First-principles data

1. Li<sub>2</sub>Si<sub>3</sub>O<sub>7</sub> (Pbcm): r²SCAN+rVV10 density ρ 2.47 g/cc, E<sub>hull</sub> (compound itself excluded from the hull) 4 meV/atom, cohesion energy 6.04 eV atom⁻¹
2. Sc<sub>31</sub>AlO<sub>32</sub>(O<sub>2</sub>)<sub>16</sub> (Cm): r²SCAN density ρ 4.04 g/cc, E<sub>hull</sub> (compound itself excluded from the hull) 92 meV/atom, cohesion energy 6.35 eV atom⁻¹
3. MoSi<sub>15</sub>C<sub>16</sub> (I-43m): r²SCAN density ρ 3.48 g/cc, E<sub>hull</sub> (compound itself excluded from the hull) 110 meV/atom, cohesion energy 6.35 eV atom⁻¹
4. wolframite-type MgMoO<sub>4</sub>: r²SCAN+U density ρ 4.69 g/cc, E<sub>hull</sub> (compound itself excluded from the hull) -45 meV/atom
5. Ba<sub>2</sub>ZrO<sub>3</sub> (Immm): r²SCAN density ρ 5.97 g/cc, E<sub>hull</sub> (compound itself excluded from the hull) 121 meV/atom, cohesion energy 5.92 eV atom⁻¹, Fermi-level density of states 0.12 per eV per atom
6. tetragonal CuB₂O₄ (I4̄2d): r²SCAN density ρ 4.01 g/cc, E<sub>hull</sub> (compound itself excluded from the hull) -49 meV/atom, cohesion energy 6.04 eV atom⁻¹ [experiment: density 3.86 g/cm³ (powder)]
7. YPt<sub>2</sub>Sn (P6<sub>3</sub>/mmc): r²SCAN+rVV10 density ρ 12.46 g/cc, E<sub>hull</sub> (compound itself excluded from the hull) -32 meV/atom, cohesion energy 6.10 eV atom⁻¹, Fermi-level density of states 0.44 per eV per atom
8. La<sub>2</sub>Pt<sub>6</sub>Si (R-3m): r²SCAN density ρ 14.41 g/cc, E<sub>hull</sub> (compound itself excluded from the hull) 158 meV/atom, cohesion energy 6.14 eV atom⁻¹, Fermi-level density of states 0.52 per eV per atom
9. Hf<sub>3</sub>Nb<sub>2</sub>Al<sub>3</sub> (P6<sub>3</sub>/mcm): GGA-PBEsol density ρ 9.04 g/cc, E<sub>hull</sub> (compound itself excluded from the hull) 24 meV/atom, Fermi-level density of states 0.79 per eV per atom
10. Ti32C16PN16 (Cm), no spin: r²SCAN density ρ 5.08 g/cc, cohesion energy 6.80 eV atom⁻¹, Fermi-level density of states 0.319 per eV per atom
11. CsNdO2 (P63/mmc): HSEsol density ρ 6.57 g/cc, E<sub>hull</sub> (compound itself excluded from the hull) -70 meV/atom [experiment: CsNdO2 (β-RbScO2 type, P-6m2): density 6.28 g/cm³ (powder)]
12. NaCaRh<sub>4</sub>Ge<sub>4</sub> (P4/mmm): r²SCAN density ρ 7.16 g/cc, E<sub>hull</sub> (compound itself excluded from the hull) 3 meV/atom, cohesion energy 4.75 eV atom⁻¹, Fermi-level density of states 0.31 per eV per atom
13. MgTeO<sub>4</sub> (P2<sub>1</sub>/c): r²SCAN density ρ 5.36 g/cc, E<sub>hull</sub> (compound itself excluded from the hull) -53 meV/atom, cohesion energy 4.33 eV atom⁻¹
14. Sm2CuS (Cmcm): r²SCAN density ρ 7.15 g/cc, E<sub>hull</sub> (compound itself excluded from the hull) 7 meV/atom, Fermi-level density of states 0.52 per eV per atom
15. quartz-type GaPO<sub>4</sub>: r²SCAN+rVV10 density ρ 3.66 g/cc, E<sub>hull</sub> (compound itself excluded from the hull) -48 meV/atom, cohesion energy 5.34 eV atom⁻¹ [experiment: density 3570 kg/m³]
16. ε-VO(PO<sub>4</sub>) (Cc): r²SCAN density ρ 3.29 g/cc, E<sub>hull</sub> (compound itself excluded from the hull) -72 meV/atom, cohesion energy 5.59 eV atom⁻¹